ligand redistribution ReF6(g) + BCl3(g) → ReClF5(g) + BCl2F(g) by ωB97X-D3(BJ) -> Re-Cl distance (new bond, first product) 2.24 Å, BO_Mayer(Re–Cl) of the new bond in product 1 1.22, Re Hirshfeld charge (first product) 0.84 e, new B–F bond length in the second product 1.32 Å, MBO(B–F) for the new bond in the second product 1.27, Hirshfeld charge of the boron atom in the second product 0.25 e